Computed values

At the r2SCAN+D3(BJ) level, Si(Al) (next to 1 Al and 3 Te) in GaAl2Te3 in No. 12 (1 in every 12 substituted) shows a lattice constant a of 17.99 Å, a lattice constant b of 4.056 Å, a lattice constant c of 10.64 Å, a mean distance from the doped site to its 4 nearest neighbours of 2.560 Å and a change in volume per atom of -0.926 %. According to r2SCAN, V(Rb)^{0} in Rb2Zn2OS2 in No. 12 (28-site supercell) has a largest shift of a host atom of 0.244 Å. At the WC level, Cr12AlGaGe2 in No. 202 (remark: doubtful: it includes the strain energy of another functional's geometry) shows an energy of mixing from Cr6GaGe and Cr6AlGe in the Pm-3 structure of -1.193 meV/atom. According to PET-OMAD-S (machine-learned potential), Bi(Hg) in Cu2HgSiSTe3 in No. 8 (1 in every 4 substituted) has a substitution energy of 0.63 eV. According to SevenNet-0 (machine-learned potential), NaCaCoH6 in No. 216 has a lowest optical phonon at the zone centre (negative if imaginary) of -214.2 cm⁻¹. At the PBEsol level, Hf(Ta) (site 2 of 2) in ZrTiTa2Si8 in No. 25 (1 in every 8 substituted) shows a substitution energy of -0.86 eV. According to r2SCAN+rVV10, K(Nb) in ferroelectric LiNbO3 (12.5% K substitution) has a net spin moment of the cell of 4 μB and a largest spin moment on one atom of 0.829 μB. At the PBEsol level, Rb(Ba) in BaPt2In in No. 194 (1 in every 8 substituted) shows a density of states within about 0.4 eV of the Fermi level of 0.406 states/eV per atom. At the SevenNet-l3i5 (machine-learned potential) level, Sb(Zn) (site 1 of 4) in Hg2Zn4SeTe5 in No. 156 (1 in every 12 substituted) shows a substitution energy of 1.44 eV. At the CAM-B3LYP level, Ti(Cd) in wurtzite CdS in No. 186 (25% Ti substitution) shows a net spin moment of the cell of 2 μB and a largest spin moment on one atom of 1.648 μB. At the r2SCAN level, Ta substituting for Mg in MgB4 in Pnma (1 in 8) shows a lattice constant a of 5.394 Å, a lattice constant b of 4.362 Å, a lattice constant c of 7.506 Å, a mean distance from the doped site to its 5 nearest neighbours of 2.464 Å and a change in volume per atom of -0.559 %. At the HSE06+D3 level, a freestanding sheet of Sc2BiSbTe6 in No. 8 (1-layer) shows a calculated band gap of 1.32 eV. According to PET-OMat-S (machine-learned potential), YMn2B2 in I4/mmm has an elastic constant C44 of 120.7 GPa and a Poisson's ratio (Hill average) of 0.116. At the r2SCAN level, Ga(Zn) in Ba2ZnAs2 in No. 15 (1 in every 6 substituted) shows a calculated widest gap near the Fermi level of 0.899 eV and a calculated gap between filled and empty levels of 0.000 eV. At the r2SCAN level, TiPd8(001) surface in No. 139 (film 3.9 angstroms in thickness) shows a mean distance to the nearest neighbour of 2.571 Å, a distance between the film's outermost nuclei of 2.142 Å and a shortest distance between two atoms of 2.506 Å. At the r2SCAN level, Cd substituting for Al (8-fold site) in HfNi4Al3 in R-3m (1 in 12) shows a substitution energy of 1.55 eV. At the PBEsol level, FeCo2Pt3Ni2 in No. 99 shows a net magnetic moment of 1.07 μB/atom. According to HSE06, Ta(Sc) (8-fold site) in Sc4AgZnGa2 in No. 166 (1 in every 16 substituted) (remark: doubtful: it includes the strain energy of another functional's geometry) has a substitution energy of 1.73 eV. At the MACE-MPA-0 (machine-learned potential) level, Co5Ni4CuAg2 in No. 8 shows a formation energy of 0.20 eV/atom. According to r2SCAN, Fe3Co(100) surface in No. 129 (film 5.6 angstroms in thickness) has a work function of 3.82 eV. At the HSE06+D3(BJ) level, Mo2WZrS6Te2 in No. 8 shows a density of states within about 0.4 eV of the Fermi level of 0.287 states/eV per atom. According to r2SCAN+SOC, Sc4GeN3 in No. 194 has a density of states within about 0.4 eV of the Fermi level of 0.170 states/eV per atom. At the r2SCAN level, GaSiO3(11-20) surface in No. 162 (film 4.7 angstroms in thickness) (remark: doubtful: the cells may differ in a second way, such as a distortion that only some of them made, so their differences needn't come from the stated change) shows a surface energy of 1.09 J/m2. According to HSE06, V(Te)^{0} (site 2 of 5) in CdZn4Te5 in No. 8 (30-site supercell) has a calculated widest gap near the Fermi level of 2.267 eV and a calculated gap between filled and empty levels of 2.267 eV.